DFT results

We ran PBEsol on r2SCAN+rVV10 geometries on the 6-cation-layer rutile (P42/mnm) GeO2(110) slab in vacuum (2×1 cell with bare faces: 2 Al substituted for Ge, 1 V_O, 36 Å² cell, dopant layer = 2nd cation layer from the surface) (remark: the same calculation in r2SCAN+rVV10 missed its lab check) and found that its dopant segregation energy referenced to the central layers of the film (negative values favour segregation) is -0.176 eV per Al.

We ran one-shot HSE06 on r2SCAN+rVV10 orbitals and geometries on an unsupported 6-cation-layer ZrO2 (001) slab cleaved from the monoclinic P21/c phase ((2×1) surface supercell, unpassivated, 1 Al_Zr + 1 F_O per 54 Å², dopants in the subsurface (second) cation layer) (remark: the same calculation in r2SCAN+rVV10 missed its lab check) and found that its dopant segregation energy referenced to the central layers of the film (negative values favour segregation) is -0.606 eV per Al.